near-interfacial Fe-on-In defect (H added) in Al2O3 (amorphous) on In2O3(001) (bixbyite), in the bixbyite In2O3 region, d = 3.7 Å from interface 1 | r²SCAN (remark: one site in one model; not checked against measurements) | energy gain on capture of a free H atom (positive if bound) without change of the charge state +1 3.90 eV | energy gain on capture of a free H atom (positive if bound) without change of the charge state 0 2.12 eV | binding energy relative to an isolated H atom (positive when bound) with the Fermi level at the valence band maximum of bixbyite In2O3 3.90 eV | E_bind(H) (isolated-atom reference, exothermic positive, EF at midgap of bixbyite In2O3) 3.55 eV | energy cost of removing the bound H as a free atom with EF at the conduction band edge of bixbyite-phase In2O3 2.72 eV
near-interfacial V_O defect with one H atom added, a-SiO2 on a-InGaZnO4, depth in a-InGaZnO4 = 6.4 Å, relative to interface 1 | HSE (remark: one site in one model; not checked against measurements) | energy gain on capture of a free H atom (positive if bound) without change of the charge state +1 3.30 eV
near-interfacial V_O defect with one H atom added, a-HfO2 on a-In3GaZn2O8, depth in a-In3GaZn2O8 = 6.4 Å, relative to interface 1 | HISS (remark: one site in one model; a lower structure may be missing; the passivant doesn't stay bonded at the defect; a nearby site is lower; a lower state of another sort isn't counted; not checked against measurements) | H binding energy with EF at the valence band edge of a-In3GaZn2O8 (free-atom reference, positive = bound) 5.27 eV | binding energy with respect to atomic H (positive = exothermic binding) at EF = EV + Eg/2 of amorphous In3GaZn2O8 3.68 eV
near-interfacial V_O defect with one H atom added, a-Al2O3 on a-InGaZnO4, depth in a-InGaZnO4 = 1.6 Å, relative to interface 2 | HSE (remark: one site in one model; includes a wider rearrangement of the stack; a lower structure may be missing; the passivant doesn't stay bonded at the defect; an unsure charge correction; its depth differs with its charge; not checked against measurements) | H binding energy with EF at the valence band edge of a-InGaZnO4 (free-atom reference, positive = bound) 5.34 eV | binding energy with respect to atomic H (positive = exothermic binding) at EF = EV + Eg/2 of amorphous InGaZnO4 4.03 eV | E_bind of H (isolated-atom reference, positive = stable against loss of the atom), EF at the amorphous InGaZnO4 CBM 2.72 eV
near-interfacial V_O defect with one H atom added, a-Al2O3 on a-InGa3Zn2O8, depth in a-Al2O3 = 0.4 Å, relative to interface 2 | r²SCAN (remark: one site in one model; includes a wider rearrangement of the stack; a lower structure may be missing; the passivant doesn't stay bonded at the defect; not checked against measurements) | H binding energy with EF at the valence band edge of a-InGa3Zn2O8 (free-atom reference, positive = bound) 4.38 eV | binding energy with respect to atomic H (positive = exothermic binding) at EF = EV + Eg/2 of amorphous InGa3Zn2O8 3.52 eV | E_bind of H (isolated-atom reference, positive = stable against loss of the atom), EF at the amorphous InGa3Zn2O8 CBM 2.67 eV
an O vacancy with added H near the interface of amorphous HfO2 on amorphous InGaZn4O7, 2.7 Å into the amorphous InGaZn4O7 from interface 1 | HSE (remark: one site in one model; not checked against measurements) | energy gain on capture of a free H atom (positive if bound) without change of the charge state +1 3.26 eV
C_Si–H complex near the interface between SiO2 and the polar faces of 4H-SiC, 0.8 Å inside 4H-SiC from interface 1, SiO2/4H-SiC on the (0001) Si face | r²SCAN (remark: one site in one model; not checked against measurements) | energy gain on capture of a free H atom (positive if bound) without change of the charge state -1 3.77 eV | hydrogen binding energy referenced to the isolated atom in the n-type limit (Fermi energy at the CBM of 4H-SiC, positive if favorable) 3.77 eV
near-interfacial V_O defect with one H atom added, a-HfO2 on a-InGa3Zn2O8, depth in a-HfO2 = 2.0 Å, relative to interface 1 | HISS (remark: one site in one model; includes a wider rearrangement of the stack; a lower structure may be missing; the passivant doesn't stay bonded at the defect; not checked against measurements) | H binding energy with EF at the valence band edge of a-InGa3Zn2O8 (free-atom reference, positive = bound) 6.93 eV | binding energy with respect to atomic H (positive = exothermic binding) at EF = EV + Eg/2 of amorphous InGa3Zn2O8 5.03 eV | E_bind of H (isolated-atom reference, positive = stable against loss of the atom), EF at the amorphous InGa3Zn2O8 CBM 3.12 eV